1. bare CoSi2(111) slab with a Si-Co-Si top trilayer, reaction Mo(CO)6 → Mo(CO)5* + CO*, surface cell area 1.10 nm², p = 10 Pa: transition-state theory on optB88-vdW//r2SCAN+rVV10 (remark: r2SCAN+rVV10 missed its lab check on sticking probabilities; a higher saddle may lie on the way; a lower, reacted state exists; includes a rearrangement of the surface; other bonds change too; the adsorbed molecule has a nearly broken bond; the product can fall back, so it assumes a further step that takes 1 s) log10 of the net rate per site in s⁻¹ at 150 °C, for this reaction in the absence of competing ones -4.3, log10 of the net rate per site in s⁻¹ at 250 °C, for this reaction in the absence of competing ones -6.5, log10 of the net rate per site in s⁻¹ at 350 °C, for this reaction in the absence of competing ones -8.0, log10 of the net rate per site in s⁻¹ at 450 °C, for this reaction in the absence of competing ones -9.1
2. TiN(100) (clean surface), reaction C5H9O2* + H2 → tBuCOOH + H* at a full inhibitor layer of pivalic acid (bound by tBuCOOH → C5H9O2* + ½ H2; 3.9 per nm²), surface cell area 1.78 nm², p = 10 Pa: transition-state theory on optB88-vdW//r2SCAN+rVV10 (remark: r2SCAN+rVV10 missed its lab check on layers' densities and losses; a higher saddle may lie on the way; the reference surface relaxed to a lower form) Arrhenius activation energy of the surface reaction starting from the adsorbed state at 250 °C 1.97 eV, log10 of the first-order rate constant for reaction of the adsorbed species, in s⁻¹, at 250 °C -7.1, log10 of the backward rate constant (s⁻¹) at 250 °C 12.8, log10 γ (γ = reaction probability per collision) at 250 °C -20.4
3. clean (110) surface of tungsten, tricarbonyl(cycloheptatriene)molybdenum adsorbed on a full inhibitor layer of butanethiol (bound by BuSH → C4H9S* + ½ H2; 6.1 per nm²), A = 1.48 nm² per cell: optB88-vdW//r2SCAN+rVV10 (remark: not checked against measurements; its electronic state is in doubt) non-dissociative adsorption energy (negative if bound) -0.57 eV
4. adsorbate-free W(110) paired with GaN(0001) bearing one OH or H2O on each surface Ga atom in a 3:1 ratio, initial uptake of tetrakis(dimethylamido)hafnium with no inhibitor, at 10 Pa precursor: transition-state theory on r2SCAN+rVV10 (no better than guessing on published processes) (remark: this method missed its lab check on sticking probabilities; first steps on ideal surfaces, not a film's selectivity; the slab has a lower form; this approach missed its lab check on selectivity; uptake on GaN may be too low; uptake on W(110) may be too high) log10 of the uptake rate ratio of W(110) to GaN at 150 °C 0.9, log10 of the uptake rate ratio of W(110) to GaN at 250 °C 2.6, log10 of the uptake rate ratio of W(110) to GaN at 350 °C 3.8
5. clean (111) surface of copper, reaction [C8H17O3P]H* + Ru(EtCp)2 → [C8H17O3P]Ru(EtCp)* + EtCpH (Ru(EtCp)2 = bis(ethylcyclopentadienyl)ruthenium) at a full inhibitor layer of octylphosphonic acid (bound by OctPO3H2 → PC8H18O3* + ½ H2; 5.4 per nm²), less one molecule per cell,, surface cell area 1.48 nm², p = 10 Pa: transition-state theory on optB88-vdW//r2SCAN+rVV10 (remark: not checked against measurements; from a constrained structure, not a true saddle; the final products' energy is unknown; the reference layer relaxed to a lower form; with estimated vibrations) log10 of the net rate per site in s⁻¹ at 150 °C, for this reaction in the absence of competing ones -79.6, log10 of the net rate per site in s⁻¹ at 250 °C, for this reaction in the absence of competing ones -64.5, log10 of the net rate per site in s⁻¹ at 350 °C, for this reaction in the absence of competing ones -54.2
6. clean (110) surface of molybdenum, reaction Mo(CO)6 → Mo(CO)5* + CO* at a full inhibitor layer of octylphosphonic acid (bound by OctPO3H2 → PC8H18O3* + ½ H2; 5.9 per nm²), A = 1.54 nm² per cell: optB88-vdW//r2SCAN+rVV10 (remark: not checked against measurements; from a constrained structure, not a true saddle; the inhibitors move aside, over an unknown barrier) ΔETS (vs. separated reactants) 13.73 eV, activation energy Ea referenced to the adsorbed state 14.22 eV, increase in TS energy caused by the inhibitor, relative to the uninhibited surface, each at its best site 18.04 eV
7. bare Co(0001), reaction [C4H9O3P]H* + Ru(EtCp)2 → [C4H9O3P]Ru(EtCp)* + EtCpH (Ru(EtCp)2 = bis(ethylcyclopentadienyl)ruthenium) at a full inhibitor layer of butylphosphonic acid (bound by BuPO3H2 → PC4H10O3* + ½ H2; 5.4 per nm²), less one molecule per cell,, 1.47 nm² cell, gas at 10 Pa: transition-state theory on rev-vdW-DF2//r2SCAN+rVV10 (remark: not checked against measurements; from a constrained structure, not a true saddle; the final products' energy is unknown; with estimated vibrations) log10 of the net rate per site in s⁻¹ at 150 °C, for this reaction in the absence of competing ones -44.5, log10 of the net rate per site in s⁻¹ at 250 °C, for this reaction in the absence of competing ones -36.2, log10 of the net rate per site in s⁻¹ at 350 °C, for this reaction in the absence of competing ones -30.6
8. methylated amorphous SiO2 with 2.8 × 10¹⁴ Si-CH3/cm² and 1.4 × 10¹⁴ OH/cm² (SiOCH model), reaction OH* + Si(nBu)(OH)3 → C4H11O3Si* + H2O (Si(nBu)(OH)3 = butyltrihydroxysilane), A = 1.45 nm² per cell: ωB97M-V//r2SCAN+rVV10 with a CCSD(T) cluster correction (remark: not checked against measurements; one patch of a glass that a learned potential made; the slab may have a lower form) energy of the adsorbed products relative to the separated reactants -0.99 eV, ΔE_rxn (separated reactants → separated products) -0.71 eV, gaseous product desorption energy 0.28 eV
9. Cu2O(100) with 5.6 bridging OH per nm² (a model of copper's native oxide), carrying the product of O-H* + MoF6 → O-MoF5* + HF, reaction MoF5* + H2 → MoHF4* + HF, 1.43 nm² cell: HSE06-D3(BJ)//r2SCAN+rVV10 (remark: not checked against measurements; its electronic state is in doubt; other bonds change too; the precursor's own reaction is doubtful) ΔE_rxn (separated reactants → separated products) 1.37 eV, gaseous product desorption energy 0.48 eV
10. a-HfO2 with a surface OH coverage of 6.7 per nm², reaction O-H* + InMe3 → O-InMe2* + CH4 (InMe3 = trimethylindium) at a full inhibitor layer of aniline (bound by aniline + OH* → C6H6N* + H2O; 4.2 per nm²), less one molecule per cell,, A = 1.19 nm² per cell: r2SCAN+rVV10 (remark: not checked against measurements; one patch of a glass that a learned potential made) ΔETS (vs. separated reactants) -0.44 eV, activation energy Ea referenced to the adsorbed state 0.37 eV, increase in TS energy caused by the inhibitor, relative to the uninhibited surface, each at its best site 0.38 eV, energy of the adsorbed products relative to the separated reactants -2.15 eV, ΔE_rxn (separated reactants → separated products) -1.96 eV
11. clean (0001) surface of ruthenium, reaction Ru(tmm)(CO)3 → Ru(tmm)(CO)2* + CO* (Ru(tmm)(CO)3 = tricarbonyl(trimethylenemethane)ruthenium) at a full inhibitor layer of CF3C2H4SH (bound by CF3C2H4SH → C3H4SF3* + ½ H2; 5.7 per nm²), less one molecule per cell,, A = 1.57 nm² per cell: rev-vdW-DF2//r2SCAN+rVV10 (remark: not checked against measurements; the inhibitors move aside, over an unknown barrier; the reference layer relaxed to a lower form) energy of the adsorbed products relative to the separated reactants -0.43 eV
12. hydroxylated monoclinic ZrO2(-111), with 4.5 bridging OH per nm², carrying the product of O-H* + MoOF4 → O-MoOF3* + HF, reaction MoOF3* + H2 → MoHOF2* + HF, 1.33 nm² cell, gas at 10 Pa: transition-state theory on optB88-vdW//r2SCAN+rVV10 (remark: not checked against measurements; includes a rearrangement of the surface; the saddle may be that of another motion) Arrhenius activation energy of the surface reaction starting from the adsorbed state at 250 °C 1.33 eV, log10 of the first-order rate constant for reaction of the adsorbed species, in s⁻¹, at 250 °C -0.5